DFT results

Calculations on atomic H adsorbed on Ir(111) precovered with 7.8 NH per nm² (1.03 nm² cell) with rev-vdW-DF2 (remark: this method missed its lab check on clean surfaces) yield a formation energy relative to H2(g) of -0.50 eV and a weakening of adsorption relative to the clean surface (positive if weaker) of 0.00 eV.
Calculations on one impact of a neutral 25 eV Cl atom on clean Mo(110) (incident along the normal, on a line that passes 0.87 Å from Mo at the top and 0.84 Å from Mo 2.1 Å below the top, slab at 0 K, at the moment of the greatest force on the projectile) with RPBE on r²SCAN geometries (remark: not checked against measurements; one trajectory, not a mean) yield a potential energy relative to the slab at rest and the projectile at infinity of 12.09 eV.
Calculations on polar orthorhombic Pca2₁ Hf0.5Zr0.5O2 with La on an Hf site paired with a vacant O site at the 180° domain wall on (010) (with the tetragonal pattern reversed and the polar layers in register, which is locally Pbca, cations ordered in planes that alternate along c, charge +1, defect at (0, 0, 0) and (-0.25, -0.25, -0.25) of the non-polar parent's cell, 3-fold O site, one defect per 53 Å² of wall) with r²SCAN on r²SCAN+rVV10 geometries (remark: not checked against measurements; uncorrected for its images' field, which can attract the wall) yield a defect binding energy at the domain wall, where positive values favour binding of -0.020 eV and an energy difference between the two domains (absolute value) of 1.283 eV.
Calculations on a Si atom (bonded to 4 O at 1.60 to 1.65 Å; 3.3 Å into the amorphous SiO2 from the electrode's outer plane) in a stack of amorphous SiO2 sandwiched between W(110) electrodes with 1.8 additional O atoms/nm² with r2SCAN (remark: one small model of the interface; the stack has a lower, rebuilt form) yield a q_Bader(Si) in the ground state of 3.35 e and a screening charge (electrons gained) on the core-hole atom in bands within roughly 1 eV of EF of 0.04.
With r²SCAN-D4//ωB97X-D3(BJ), we obtain for the F-loss channel forming SiF2Br⁻ in DEA to gaseous SiF3Br (remark: not checked against measurements) a thermochemical onset at 0 K of 4.12 eV.
With PBEsol, we obtain for Li5In4 in P-3m1 (r2SCAN structure) a ρ₀λ product along a (constant mean free path approximation) of 23.4 ×10⁻¹⁶ Ω m², a ρλ along the c axis at constant λ of 24.1 ×10⁻¹⁶ Ω m² and a constant-mean-free-path ρλ (harmonic mean over the three principal axes) of 23.6 ×10⁻¹⁶ Ω m².
Calculations on Y2Ni2In in P4/mbm, #127 (r2SCAN-relaxed structure) with r2SCAN yield a ρ₀λ product along a (constant mean free path approximation) of 17.2 ×10⁻¹⁶ Ω m², a ρλ along the c axis at constant λ of 12.6 ×10⁻¹⁶ Ω m² and a constant-mean-free-path ρλ (harmonic mean over the three principal axes) of 15.3 ×10⁻¹⁶ Ω m².
Calculations on an O atom (bonded to 1 In and 2 Zn; 3.49 Å from the defect) at an O vacancy (charge 0; the missing O was bonded to 1 In and 2 Zn; nearest metals In at 2.0 Å, Zn at 2.2 Å, Zn at 2.6 Å, Ga at 3.1 Å and Ga at 3.3 Å) in amorphous InGaZnO4 of low density (4.75 g/cm³) with LAK on r²SCAN geometries (remark: such values missed their lab check; a learned potential made the glass; includes a lasting rearrangement of the glass) yield an oxygen-17 quadrupolar coupling C_Q of 5.50 MHz.
Calculations on the Al vacancy on Al-terminated L12 Al3Lu(110) (ideal cut, lowest-energy termination) with PBEsol (remark: the same calculation in r2SCAN missed its lab check on pure metals' adatoms; a lower path may exist; this ideal face wouldn't be stable in equilibrium) yield a migration energy Em for motion across [001] of 1.28 eV and a total activation energy of diffusion (E_form + E_mig), direction perpendicular to [001], stoichiometric crystal at 300 °C of 1.67 eV.
Calculations on a surface O atom (bonded to 2 Si, and to Hf of the adsorbate; 1.3 Å below the adsorbate-free surface's top heavy atom) beside intact adsorbed HfCl4 on SiO2(101) (α-cristobalite, single SiOH: 4.9 nm⁻²) (surface coverage 0.61 nm⁻²) with PBEsol ΔSCF on r²SCAN+rVV10 geometries (remark: its lab check passed, but had no case like this) yield an O 1s BE (vs. E_vac of the adsorbate-free surface, one-point calibration to experiment) of 538.90 eV and a ΔBE(O 1s) vs. the substrate peak of 0.96 eV.
Calculations on La on Hf's site in monoclinic HfO2 in P21/c (net spin 3 μB at charge +2 and 2 μB at charge +1) with HSE06 (remark: the same atoms are lower as another defect; such energies were too low in their lab check) yield a photon energy of vertical emission on electron capture at charge +2, if radiative of 4.23 eV.
Calculations on the sublimation Cu4(C6H15SSi)4(s) → Cu4(C6H15SSi)4(g) (C6H15SSi has SMILES CC(C)(C)[Si](C)(C)[S-]) (crystal of discrete molecules packed in P-1, 2 f.u. in the primitive cell) with rev-vdW-DF2 (remark: this method missed its lab check on differences between like compounds; this functional's sublimation energies depend on the pseudopotentials) yield a static energy of sublimation ΔE_sub, phonons and molecular vibrations excluded of 201.3 kJ/mol, a ΔH_sub(298 K) estimated as ΔE_static − 2RT of 196.3 kJ/mol, a ΔE (crystal → unrelaxed gas-phase molecules) of 234.2 kJ/mol and an energy of the gas-phase optimised molecule relative to the isolated molecule in its crystal conformation of -32.9 kJ/mol.
Calculations on a slab model of the orthorhombic Pca21 Hf0.5Zr0.5O2 (111) surface (free-standing, 5 cation layers) (polar c axis, layer-by-layer Hf/Zr ordering, coverage of 2 H2O on each face with 1 H⁺ relocated from the positive to the negative face, both per 45 Å²) with PBEsol on r²SCAN+rVV10 geometries (remark: not checked against measurements; sensitive to the arrangement of H) yield a vacuum level offset ΔE_vac (positive polar face minus negative polar face) of -0.03 eV.
Calculations on a C atom (in C7H18NSi, which has no bond to the surface; bonded to 3 H and Si; C-Si 1.87 Å) of reacted trimethyl(pyrrolidino)silane (turned into C7H18NSi (with H from the slab, with no bond to the surface)) on O-terminated TiN(111) (1 ML of O on the sites of the next N layer, with H on one third of the O atoms) (surface coverage 1.08 nm⁻²) with r²SCAN ΔSCF on r²SCAN+rVV10 geometries (remark: not checked against measurements; an idealized termination; other products may be lower; a charge-transfer final state, so the main line may lie higher) yield a core-level C 1s binding-energy shift (relative to C bonded to 3 H and Si in gaseous SiMe3(NC4H8), after adding the adsorbate-free surface's work function) of 0.19 eV and a final-state (screening) part of the C 1s shift (relative to C bonded to 3 H and Si in gaseous SiMe3(NC4H8), after adding the adsorbate-free surface's work function) of -1.61 eV.
With r²SCAN on r²SCAN+rVV10 geometries, we obtain for the reaction B-O + H2 → B-H + H-O of one molecule with one B-O bond in BPSG (Si28B6P4O75 model, Si:B:P = 14:3:2) (arithmetic mean across 3 typical bonds) (remark: the same calculation in r2SCAN+rVV10 missed its lab check on reaction energies; the glass is a bond-switching model; at some sites the attacked bond doesn't fully break) an overall reaction energy from the free gas molecule and guest-free glass to the product (negative if downhill) of 0.95 eV.
Calculations on B(In) in zinc blende InAs (zero net charge) with PBEsol yield a distance between B and its 4 nearest As neighbours of 2.18 Å.
Calculations on the ligand transfer F* + SiCl2(CH3)2 → Cl* + SiFCl(CH3)2, which hands Cl to a top Sn atom (originally bonded to 6 F) on SnF4(001) (1.65 nm² cell) with HSE06-D3(BJ)//r²SCAN+rVV10 (remark: not checked against measurements) yield a pre-reaction adsorption energy, negative for a bound state of -0.20 eV, an energy of the separated products relative to the separated reactants of -0.80 eV, an E(adsorbed products) − E(separated reactants) of -1.24 eV and an E_des of the gaseous product of 0.44 eV.
Calculations on atomic Br adsorbed on N-terminated ε-TaN(10-11) with rev-vdW-DF2 yield a change in zero-point energy upon adsorption of 0.02 eV, a q_ads (Bader) of -0.57 e, a work-function difference between the surface with and without the adsorbate, one adsorbate per 1.12 nm² of 0.14 eV and a highest unscaled harmonic adsorbate frequency ω_max of 163 cm^-1.
Calculations on WCl6 adsorbate on a clean CoSi2(111) substrate ending in a Si/Co/Si trilayer (molecular adsorption, coverage 0.91 nm⁻²) with rev-vdW-DF2 (remark: at best metastable, as a reacted form is lower in r2SCAN+rVV10) yield a shortest bond length between an Cl atom of the adsorbate and an Si atom of the surface of 2.28 Å.
Calculations on surface decomposition of HCN* to CH* + N* on the Si termination of TaSi2(10-12) with optB88-vdW//rev-vdW-DF2 (remark: the same calculation in rev-vdW-DF2 missed its lab check) yield an activation barrier relative to the adsorbed reactant of 0.83 eV and a transition-state energy relative to the gas-phase reactant of -1.20 eV.
Calculations on a single adatom of Ru on Cu(100) with one quarter of its top-layer sites taken by Ti with r²SCAN+rVV10 (remark: this method missed its lab check on metal adatoms; the adatom is metastable, as it's lower once it enters or rearranges the surface; the added element's arrangement is assumed) yield an adatom binding energy relative to the free atom (negative = bound) of -5.669 eV.
Calculations on gaseous CFClBr⁻ (anion of: bromochlorofluoromethyl radical) with ωB97M-V//ωB97X-D3(BJ) yield a multiplicity of the most stable spin state of 1.
With r²SCAN+rVV10, we obtain for a surface Ru atom (bonded to 3 H and 9 Ru, and to N of the adsorbate; 0.3 Å above the adsorbate-free surface's top heavy atom) beside intact adsorbed NO on H-covered Ru(0001) (θ = 1 ML, fcc sites) (surface coverage 0.99 nm⁻²) (remark: a bond of the surface opens) a minimum bond distance r_min(Ru–H) of 1.58 Å, a maximum Ru–H bond length of 1.80 Å, a length of the shortest ruthenium–ruthenium bond of 2.67 Å, a Ru-Ru bond length (max) of 2.87 Å and a Ru–N bond length to the adsorbate of 2.09 Å.
With B2GP-PLYP-D3(BJ)//ωB97X-D3(BJ), we obtain for the gas-phase dissociative ionization e⁻ + MoF2 → MoF + F⁺ + 2 e⁻ (remark: not checked against measurements) a thermochemical onset at 0 K of 22.64 eV.